DFT results

solid W(C6H5O)6 (C6H5O has SMILES [O-]c1ccccc1) (4 formula units per primitive cell of the P21/c molecular crystal) was studied in rev-vdW-DF2 (remark: this method missed its lab check on differences between like compounds; this functional's sublimation energies depend on the pseudopotentials), where its E_sub (no ZPE or thermal corrections) equals 205.4 kJ/mol, its subl. enthalpy (298 K, ΔE_static − 2RT approximation) equals 200.5 kJ/mol, its ΔE (crystal → unrelaxed gas-phase molecules) equals 226.1 kJ/mol and its negative of the intramolecular strain energy in the crystal equals -20.6 kJ/mol.
Within HISS, osmium substituting for zirconium in m-zirconium oxide (μ_tot(q = +1) = 3 μB, μ_tot(q = 0) = 2 μB) (remark: such values missed their lab check) is found to have a spectral width of the emission at T = 0 K (e⁻ capture, initial q = +1) of 0.56 eV.
An O atom (bonded to 2 Ga and 1 Zn at 1.88 to 1.99 Å) in a-In–Ga–Zn–O with cation ratio In:Ga:Zn = 2:1:2 (defect-free quenched configuration #1) was studied in DFT-r2SCAN (remark: such values missed their lab check; a learned potential made the glass), where its ¹⁷O QCC (C_Q) equals 4.53 MHz and its asymmetry ηQ of the quadrupole coupling tensor equals 0.19.
Within DFT-PBEsol, the band of the symmetric Si-H stretch of SiH2 bonded to two Ge (one mode per cell) at the reacting site after the step SiH2(g) → SiH2* (at the two atoms of one dimer (bare Ge and bare Ge)) on clean 2×1-reconstructed Si(001) surface (supercell cross-section 2.4 nm²) (remark: the product may have lower forms) is found to have a harmonic vibrational wavenumber ν̃ of 2125 1/cm.
Within HSE06-D3(BJ)//r2SCAN+rVV10, the reaction [C4H10O3P]* + Mo(PhEt)2 → [C4H10O3P]Mo(PhEt)* + PhEt (Mo(PhEt)2 = bis(ethylbenzene)molybdenum) at a full inhibitor layer of butylphosphonic acid (bound by BuPO3H2 + OH* → PC4H10O3* + H2O; 5.4 per nm²), less one molecule per cell, on amorphous Al2O3 with 7.2 OH/nm² (simulation cell cross-section 1.11 nm²) (remark: not checked against measurements; one patch of a glass that a learned potential made; the reference layer relaxed to a lower form; the separated products may be too high; the slab has a lower form) is found to have a reaction energy between isolated reactants and isolated products of 2.09 eV.
Within HSE06 (partly with r2SCAN force constants) + T-matrix and Boltzmann transport, Te on Sb's site in zinc-blende GaSb (F-43m) (charge +1, no free-carrier scattering, 1e20 defects/cm³) (remark: the same calculation in r2SCAN missed its lab check on dopants that give free carriers; the defect's scattering is probably a little low) is found to have a mode-averaged phonon-defect scattering rate at 0.5 THz with only the interatomic force constants (IFCs) perturbed of 0.0054 ns⁻¹, a mode-averaged phonon-defect scattering rate at 1 THz with only the interatomic force constants (IFCs) perturbed of 0.15 ns⁻¹, a mode-averaged phonon-defect scattering rate at 1.5 THz with only the interatomic force constants (IFCs) perturbed of 3.0 ns⁻¹, a mode-averaged phonon-defect scattering rate at 2 THz with only the interatomic force constants (IFCs) perturbed of 8.1 ns⁻¹ and a mode-averaged phonon-defect scattering rate at 3 THz with only the interatomic force constants (IFCs) perturbed of 2.4 ns⁻¹.
a t-HfO2 (100) slab in vacuum (P42/nmc, 8 cation layers) (top and bottom surfaces each with 4 H2O added per 37 Å², Miller indices of the 3.6 × 3.6 × 5.2 Å cell) was studied in r2SCAN+rVV10 (remark: not checked against measurements; it may have no barrier to the lower form; some molecules are loosely bound and turn easily; sensitive to the arrangement of H; only metastable), where its effective co-ordination number of cation layer 7, counting inwards from the face whose vacuum level is higher equals 7.1 and its effective co-ordination number of cation layer 8, counting inwards from the face whose vacuum level is higher equals 6.3.
single Y atom on freestanding monolayer 1H-MoSe2 with a V_Mo defect was studied in RPBE on r2SCAN+rVV10 geometries (remark: not checked against measurements; leaving the opening costs more), where its ΔE‡ for passage through the sheet from the most stable site equals 3.80 eV.